DFT results

With r2SCAN, we obtain for CuGaBr<sub>4</sub> [C2] an average high-frequency dielectric constant of 3.667 and a static refractive index n(0) averaged over directions of 1.915.